DFT results

Formula & Symmetry & System & Theory & Remark & Result \\
\hline
activated complex in the gas-phase conversion of WCl$_5$ and Si(OCH$_3$)(OSiH$_3$)$_3$ into W(OSi(OSiH$_3$)$_3$)Cl$_4$ and CH$_3$Cl & - & doublet path, step 1 of 2; second reactant: a molecular model of a methoxy group; surface modeled: silica & ωB97X-D3(BJ) & - & tungsten–chlorine distance for the bond that the reaction cleaves 2.30 Å; tungsten-chlorine bond order from Mayer analysis for the bond that the reaction breaks 1.09; carbon–oxygen distance for the bond that the reaction cleaves 2.26 Å; carbon-oxygen bond order from Mayer analysis for the bond that the reaction breaks 0.16; r_W–O (bond formed during the reaction) 1.86 Å; Mayer bond order of the new W–O bond made by the reaction 1.06 \\
the aqueous oxidation of the Ge-Si bond of Ge(SiH3)(OH)2-SiH3 (a cluster model of SiGe) by HO2⁻ & - & no further explicit waters, etchant at 1 mol/L, multistep oxidation & B3LYP-D4/C-PCM & this method missed its lab check; with so few waters the separated reactants lie too high, so the etchant seems too reactive; ωB97M-V's barriers for Ge and SiGe are far above those from measured etch rates & rise in G at 25 °C evaluated between the same two points as the ωB97M-V barrier 31.6 kJ mol⁻¹ \\
elementary step CNH$_2$* → NH$_2$* + C* on Mo$_3$Si(110) with Si termination & - & - & harmonic transition-state theory on rev-vdW-DF2 & this method missed its lab check on barriers & log10 of the forward rate constant in s⁻¹ at 200 °C 0.8; log10 of the forward rate constant in s⁻¹ at 300 °C 3.1; log10 of the forward rate constant in s⁻¹ at 400 °C 4.7; log10 k$_b$ (s⁻¹ per site, unit coverages) at 300 °C 2.8 \\
gaseous [InCl3]2 & - & - & PBE0-D3(BJ) & - & shortest center-to-ligand In-Cl distance 2.293 Å; longest In–Cl coordination distance at the In center 2.503 Å; intrinsic atomic orbital (IAO) charge of the central In atom 0.96 e; QTAIM charge on the central In 1.66 e; distance between the two central atoms 3.596 Å \\
wurtzite AlN co-doped with Ca (8.33% of cation sites) and Ta (4.17% of cation sites) & - & zero pressure, one Al$_{42}$Ca$_4$Ta$_2$N$_{48}$ SQS & DFT-PBEsol & not checked against measurements & unit-cell edge length a 3.185 Å; lattice parameter c 5.037 Å \\
clean germanium (001) surface with a 2×1 reconstruction & - & reaction Ga (adatom) + Ge (top layer) → Ga (top layer) + Ge (adatom) (an adatom's exchange into the top layer), in-plane supercell area 2.56 nm² & transition-state theory on r²SCAN+rVV10 & not checked against measurements & log10 k (k in s⁻¹) at 300 °C 5.3; log10 k (k in s⁻¹) at 400 °C 6.4; log10 k (k in s⁻¹) at 500 °C 7.3 \\
cubic aluminium & Fm$\bar{3}$m & Al-site Cu at the energy barrier top for 1/6[11$\bar{2}$] shear on (111) & DFT-r2SCAN & not checked against measurements & E$_{seg}$ at the site nearest the fault plane, negative for binding -0.007 eV; E$_{seg}$ at the most stable site near the fault, negative for binding -0.015 eV; change in fault energy per 1% of sites, estimated for a dilute random solid solution 0.6 mJ/m² \\
Si(001)-(2×1):H surface, apart from the reacting sites & - & reaction SiH3Cl(g) → SiH2Cl* + H* (dissociative adsorption; SiH2Cl goes to the Ge atom and H to the Si atom) at the two atoms of one dimer (bare Si and bare Ge), in-plane supercell area 2.36 nm² & r²SCAN+rVV10 & - & transition-state interatomic distance of the Si–Ge bond made in the reaction 2.65 Å; transition-state interatomic distance of the H–Si bond made in the reaction 1.58 Å; d(Si–H) at the TS (bond cleaved) 1.76 Å; ν$_i$(TS), lower bound 104 cm⁻¹ \\